First-principles data

B substituting for Zr in amorphous Zr41Si11N48, sample mean, one value per site
functional: r2SCAN
remark: not checked against measurements; a learned potential made the glass; some hops differ from the host atom's; some hops don't start from their lowest state; sites were chosen for an easy hop of the host's atom
binding energy to a neighbouring Zr vacancy (positive if they attract): 0.07 eV
activation energy of the vacancy hop relative to Zr's own (barrier difference less binding): -0.98 eV

Sn substituting for Zr in amorphous Cu50Zr50, sample mean, one value per site
functional: r2SCAN
remark: not checked against measurements; a learned potential made the glass; only 1 site gave a value; sites were chosen for an easy hop of the host's atom
binding energy to a neighbouring Zr vacancy (positive if they attract): 0.11 eV
barrier to hop into a neighbouring Zr vacancy: 0.50 eV